Simulation summary

Calculations on CdSnO3 (Pca21) with MACE-MPA-0 (machine-learned potential) yield a cell volume per atom of 12.9 Å³/atom.